Simulation summary

gaseous Co(NH2)(chd), name: amido(1,3-cyclohexadiene)cobalt by r2SCAN-D4//ωB97X-D3(BJ) (remark: not checked against measurements; a ground state's spin is unsure; this method's vertical and adiabatic electronic energies are in an impossible order, so at least one is poor) => electron affinity at the fixed neutral geometry 0.34 eV, adiabatic electron affinity (AEA) 0.35 eV
gaseous CuF(hfac), name: fluoro(hexafluoroacetylacetonato)copper by r2SCAN-D4//ωB97X-D3(BJ) (remark: not checked against measurements; the double hybrid and the other functionals disagree) => electron affinity at the fixed neutral geometry 2.57 eV, E(neutral) − E(anion) at the anion's equilibrium geometry 3.82 eV
gaseous TiF4(py), name: tetrafluoro(pyridine)titanium by r2SCAN-D4//ωB97X-D3(BJ) (remark: not checked against measurements; this method's vertical and adiabatic electronic energies are in an impossible order, so at least one is poor) => electron affinity at the fixed neutral geometry 0.82 eV, adiabatic EA (anion relaxes to weakly associated fragments) 0.70 eV
gaseous NbF5(NHMe2), name: (dimethylamine)pentafluoroniobium by r2SCAN-D4//ωB97X-D3(BJ) (remark: not checked against measurements; an electronic state is unsure) => electron affinity at the fixed neutral geometry 0.53 eV
gaseous Cr(CO)4(NMe3), name: tetracarbonyl(trimethylamine)chromium by ωB97M-V//ωB97X-D3(BJ) (remark: not checked against measurements) => electron affinity at the fixed neutral geometry 0.65 eV, adiabatic electron affinity (AEA) 0.98 eV, E(neutral) − E(anion) at the anion's equilibrium geometry 1.40 eV
gaseous AuCl(PH3), name: chloro(phosphine)gold by CCSD(T)//ωB97X-D3(BJ) (remark: not checked against measurements; this method's vertical and adiabatic electronic energies are in an impossible order, so at least one is poor) => electron affinity at the fixed neutral geometry 0.36 eV